DFT results

crystal; space group; functional; result
CdHg2Zn3Se3Te3; P31m; PBE0; calculated band gap 1.16 eV
cubic tantalum cobalt nitride Ta₄Co₂N; Fd3̄m; vdW-DF-cx; "density of states within about 0.4 eV of the Fermi energy 0.983 states/eV per atom; degree of spin polarisation around E_F -12.28 %; maximum local spin moment 0.728 μB"